Simulation summary

DFT-HSE06 gives the (100) surface of FeCoPt2 (I4/mmm) (5.7 Å film) a net spin moment of 1.66 Bohr magnetons per atom. DFT-HSE06 predicts that a (11-20)-cut slab of Pb1 Sn1 Te2 (about 9 Å thick ({110} on the underlying cubic axes), with Se for the outermost Te) has a calculated bandgap energy of 1.07 eV. EV93 gives a neutral oxygen interstitial (O_i) in Al1 As1 Ga6 Sb6 (R3m) (42-atom cell) a density of states within about 0.4 eV of the Fermi energy of 0.127 states/eV per atom. SevenNet-l3i5 (machine-learned potential) predicts that Cd3Zn5O8 (Pm) has an E_form of -1.23 eV/atom. r2SCAN+SOC gives tetragonal VIr a density of states within about 0.4 eV of the Fermi energy of 1.047 states/eV per atom. DFT-PBEsol predicts that Pb substituting for Si (site 5 of 6) in SnSi6C2Ge5 (R3m) (1 in 18) has a substitutional energy of 1.46 eV. DFT-r2SCAN predicts that a substitutional tantalum impurity at the niobium site (TaNb) (15-fold site) in Cu3 Nb4 (Cmmm) (1 in 16) has a lattice parameter a of 4.946 angstrom, a unit-cell edge length b of 8.563 angstrom, a length of lattice vector c of 5.021 angstrom, an average of the 15 shortest interatomic distances from the doping site of 2.961 angstrom and a volume change per atom of -0.042 %. optPBE-vdW gives Ag3 Cu7 (P4/mmm) a density of states within about 0.2 eV of the Fermi energy of 0.304 states/eV per atom. DFT (LDA) gives a neutral vacancy on the molybdenum sublattice (VMo) (site 3 of 3) in Mo3 S3 Te5 W1 (Pm) (24-atom cell) a calculated widest DOS gap near the Fermi level EF of 0.267 eV and a calculated gap between the highest occupied and lowest unoccupied levels of 0.267 eV. DFT (LDA) gives Bi1 F1 O2 Pb1 (P21/m) a calculated bandgap energy of 2.01 eV. HISS predicts that a substitutional iron impurity at the nickel site (FeNi) (site 2 of 4) in Ni7 Pd3 (P-6m2) (14.3% Fe) (remark: doubtful: the cell isn't fully relaxed) has a density of states within about 0.4 eV of the Fermi energy of 0.354 states/eV per atom, a spin polarization P close to the Fermi level of -38.77 %, a net spin magnetization integrated over the cell of 10.35 μ_B and a largest single-site spin moment (m_max) of 3.408 μ_B. DFT-HSE06 predicts that a neutral vacancy on the arsenic sublattice (VAs) (site 3 of 3) in Al1 As7 Ga6 (R3) (42-atom cell) has a calculated gap between the highest occupied and lowest unoccupied levels of 0.000 eV. vdW-DF2 gives a substitutional cadmium impurity at the zinc site (CdZn) (4-fold site) in In1 La1 Zn3 (C2/m) (1 in 18) (remark: doubtful: it includes the strain energy of another functional's geometry) a substitutional energy of 0.20 eV. PET-OMat-S (machine-learned potential) gives Mn1 Si1 Sr1 (P4/nmm) (remark: doubtful: it relaxed to a cell whose proportions differ from the given one's by over 8%) a GH of 31.43 GPa, a Young's modulus (Voigt–Reuss–Hill average) of 75.70 GPa, a C11 of 93.84 GPa, a C12 of 14.09 GPa, a C13 of 31.35 GPa and a C33 of 50.60 GPa. SevenNet-0 (machine-learned potential) gives a neutral vacancy on the fluorine sublattice (VF) (site 3 of 4) in F6 In1 Ti1 Tl1 (Cm) (36-atom cell, from the pure elements) a ΔEf of 4.08 eV. DFT-PBEsol predicts that Ga2 Hf2 W1(100) (P4/mbm) (13.8 Å film) has a work function φ of 4.13 eV. DFT-PBEsol predicts that a substitutional zirconium impurity at the tantalum site (ZrTa) (next to 3 Mo and 11 Ta) in Mo1 Ta6 (R-3m) (1 in 24) has a substitutional energy of 0.43 eV. DFT-HSE06 gives the (001) surface of Au12Ge (Im-3) (11.5 Å film) a work function φ of 4.94 eV. DFT-r2SCAN gives Al substituting for Hg (site 4 of 4) in Hg4Zn3Te7 (Cm) (1 in 12) (remark: doubtful) a substitutional energy of -0.21 eV. PBEsol+D3(BJ) gives B2 N1 P1(110) (Pmc21) (7.5 Å film) (remark: doubtful: it includes the strain energy of another functional's geometry) a surface energy per unit area of 1.06 J m-2. r2SCAN+D3(BJ) gives an isolated sheet of Pd2 S3 (Pmmn) (1 layer) a calculated direct band gap of 0.849 eV. DFT-HSE06 gives a substitutional antimony impurity at the silicon site (SbSi) in ThSi2-type yttrium disilicide (I41/amd) (1 in 36) (remark: doubtful) a substitutional energy of 0.96 eV. DFT (LDA) predicts that the (110) surface of NbMnCoGa (F-43m) (4.2 Å film) (remark: doubtful: it includes the strain energy of another functional's geometry) has a surface energy per unit area of 2.57 J m-2. PET-MAD-S 1.6 (machine-learned potential) gives the (110) surface of La2AlSi (P21/m) (10.0 Å film) a surface energy per unit area of 1.16 J m-2. HSE06+D3 predicts that a sheet of HfZr2TiS8 (P2) (1 layer) has a calculated bandgap energy of 1.61 eV. DFT-r2SCAN predicts that a substitutional rhenium impurity at the mercury site (ReHg) in beta-mercury sulfide (F-43m) (1 in 16) has a lattice parameter a of 5.927 angstrom, an average of the 4 shortest interatomic distances from the doping site of 2.254 angstrom and a volume change per atom of -0.583 %. r2SCAN+SOC predicts that F1 Ni1 O2 (C2221) (remark: doubtful: a missing or small moment may come from starting with too little spin, or none) has a density of states within about 0.2 eV of the Fermi energy of 0.529 states/eV per atom. DFT-r2SCAN predicts that a (11-20)-cut slab of Br6 Cr1 Mg1 Rb1 (about 10 Å thick, with Cl for the outermost Br) has a net spin moment of 0.33 Bohr magnetons per atom. DFT-HSE06 gives a (11-20)-cut slab of Bi1 I1 Sr2 (about 10 Å thick (on the ordered crystal's own axes)) an E_vac − E_CBM of 2.63 eV. MACE-MPA-0 (machine-learned potential) predicts that Al1 As1 Ga4 P4 (Imm2) has a V/N of 21.4 Å^3/atom. optB88-vdW gives a (110)-cut slab of Co1 Pd1 Ti1 Zr1 (about 8 Å thick (on the ordered crystal's own axes)) a calculated bandgap energy of 0.00 eV. DFT-r2SCAN gives the (11-20) surface of NaInSe2 (R-3m) (9.9 Å film) a surface energy per unit area of 0.47 J m-2.